DFT results

Compound; System; Theory; Remark; Result
SrTiO3/SrHfO3 superlattice (perovskite structure, (110) orientation); alternating 3 and 1 cation layers, zero stress, space group P21, pseudocubic axes with a ≤ b; PBEsol on r2SCAN+rVV10 geometries; not checked against measurements; "average BEC of Sr along a 2.49 e; mean Born charge of strontium in the b direction 2.59 e; mean Z*_cc(Sr) 2.53 e; average BEC of Ti along a 6.64 e; mean Born charge of titanium in the b direction 6.67 e; mean Z*_cc(Ti) 6.04 e"
rock-salt CaO with 8 Sr for Ca in 16 formula units; one quasi-random cell, stress-free, space group P1, pseudocubic axes a ≤ b ≤ c; PBEsol on r2SCAN+rVV10 geometries; not checked against measurements; "average BEC of Sr along a 2.46 e; mean Born charge of strontium in the b direction 2.48 e; mean Z*_cc(Sr) 2.48 e; average BEC of Ca along a 2.36 e; mean Born charge of calcium in the b direction 2.35 e; mean Z*_cc(Ca) 2.35 e"
SrZrO3-based perovskite alloy with 1 Al on the Zr sublattice and 1 F on the O sublattice per 8 formula units; most stable configuration found, fully relaxed, P1 symmetry, pseudocubic a ≤ b ≤ c; PBEsol on r2SCAN+rVV10 geometries; not checked against measurements; "average BEC of Sr along a 2.50 e; mean Born charge of strontium in the b direction 2.52 e; mean Z*_cc(Sr) 2.52 e; average BEC of Zr along a 5.78 e; mean Born charge of zirconium in the b direction 5.78 e; mean Z*_cc(Zr) 5.68 e"
perovskite SrZrO3 with 1 C for Zr in 8 formula units; stress-free, space group P1, pseudocubic axes a ≤ b ≤ c; PBEsol on r2SCAN+rVV10 geometries; not checked against measurements; "average BEC of Sr along a 2.49 e; mean Born charge of strontium in the b direction 2.50 e; mean Z*_cc(Sr) 2.54 e; average BEC of Zr along a 5.48 e; mean Born charge of zirconium in the b direction 5.50 e; mean Z*_cc(Zr) 5.48 e"
SrZrO3-based perovskite alloy with 1 Mg on the Zr sublattice and 2 La on the Sr sublattice per 8 formula units; most stable configuration found, fully relaxed, P1 symmetry, pseudocubic a ≤ b ≤ c; PBEsol on r2SCAN+rVV10 geometries; not checked against measurements; "average BEC of Sr along a 2.52 e; mean Born charge of strontium in the b direction 2.58 e; mean Z*_cc(Sr) 2.52 e; average BEC of La along a 3.82 e; mean Born charge of lanthanum in the b direction 4.01 e; mean Z*_cc(La) 4.33 e"